DFT results

Crystal, Symmetry, Theory, Result
hexagonal LaFr2F6, "P-62m, #189", DFT-HSE06, calculated band gap in one spin channel 8.56 eV
Ca2SnO2Se2, C2/m, DFT-r2SCAN, "electron effective mass for density of states calculations 2.2 m0; effective density of states at the conduction band edge at room temperature 8.4e+19 cm⁻³; gap to the next-higher conduction band 2.49 eV; effective mass of holes 0.66 m0; m*_DOS,h 1.5 m0; valence-band effective DOS at room temperature 4.5e+19 cm⁻³"
Y3Pd4Si4, Immm, DFT-r2SCAN, width of the energy range where the principal components of Re ε differ in sign 0.00 eV; mean interband ε″ (800–2500 nm) 36
orthorhombic MnSrBaTe3, "Pnma, #62", r2SCAN+rVV10, E_above_hull 23 meV per atom; cohesive energy Ec 4.08 eV atom⁻¹; density ρ 5.28 g cm⁻³; energy of formation including the spin-orbit interaction -1.552 eV atom⁻¹
tetragonal NpSbTe, "P4/nmm, #129", r2SCAN+rVV10, maximum spin moment within an atomic sphere 3.80 μ_B
Mg2Rh2Zn, P4/mbm, DFT-r2SCAN, calculated bandgap 0.00 eV
hexagonal Al12PbO19, "P6_3/mmc, #194", DFT-r2SCAN, electron mass m* in the basal (ab) plane 0.41 m0; effective mass of electrons along the crystallographic c axis 32 m0
tetragonal AgRh2La5, "I4/mcm, #140", DFT-r2SCAN, La 5d projected DOS at the Fermi level (states/eV per La atom) 1.16; La 4f projected DOS at the Fermi level (states/eV per La atom) 0.12; Rh 4d projected DOS at the Fermi level (states/eV per Rh atom) 0.25; Ag 4d projected DOS at the Fermi level (states/eV per Ag atom) 0.045
Ni2Pt8Zn, C2/m, DFT-r2SCAN, D(EF) 0.83 per eV per atom
orthorhombic Pd5CaGe2, "Immm, #71", DFT-r2SCAN, CIELAB lightness L* 81; redness (a*) -2; b* value 3; colour coordinate C* (CIELAB) 4
Nb3GaSi, Cmmm, DFT-r2SCAN, mean atoms-in-molecules (AIM) charge on Nb 0.71 e; mean atoms-in-molecules (AIM) charge on Ga -0.94 e; mean atoms-in-molecules (AIM) charge on Si -1.20 e
orthorhombic MnNiCuSe4, "Imma, #74", DFT-r2SCAN, resistivity–mean free path product along the worst axis 28.7 ×10⁻¹⁶ Ω m²; transport spin polarization Pt 90 %
rhombohedral Al3Bi5Br12, "R-3c, #167", r2SCAN shifted to the HSE06 gap with spin–orbit coupling, refractive index n (λ → ∞) 2.34; high-frequency dielectric constant 5.48; refractive index at 589 nm 2.42; long-wavelength refractive-index anisotropy 0.193; birefringence (λ = 589 nm) 0.574; photon energy at which the direct absorption coefficient reaches 1 μm⁻¹ 1.84 eV
monoclinic PdLi2Rb2O4, "C2/m, #12", DFT-r2SCAN, Vzz(Rb) -8.42 ×10²¹ V/m²; rubidium electric field gradient (EFG) asymmetry parameter 0.16; size of the Rb NMR quadrupolar coupling CQ 27.2 MHz; maximum rubidium nuclear quadrupole resonance (NQR) frequency 13.7 MHz; Vzz(Li) -0.27 ×10²¹ V/m²; lithium electric field gradient (EFG) asymmetry parameter 0.17
K2(BF4)F2, Cm, DFT-r2SCAN, total magnetic moment per atom 0.00 μB/atom
orthorhombic PbNa5O4, "Pmmn, #59", DFT-r2SCAN, ⟨V_Bader⟩(Na) 9.5 Å³; ⟨V_Bader⟩(Pb) 24.8 Å³; ⟨V_Bader⟩(O) 22.1 Å³